DFT results

Task: estimate the LDA result for Na3AgF3Br (space group Pm-3m, #221).
Answer: average ε_∞ 2.750, n_∞ (orientational average) 1.658 and extraordinary minus ordinary refractive index 0.000

Task: estimate the PBEsol result for NaZnP (space group P-6m2) (remark: doubtful).
Answer: average ε_∞ 8.968, orientation-averaged phonon thermal conductivity at 300 K 2.583 W/mK, lattice thermal conductivity perpendicular to the c axis at 300 K 3.231 W/mK, lattice thermal conductivity in the c direction at 300 K 1.286 W/mK, isotopically pure lattice thermal conductivity κ_pure at 300 K, averaged over x, y and z 2.607 W/mK and n_∞ (orientational average) 2.995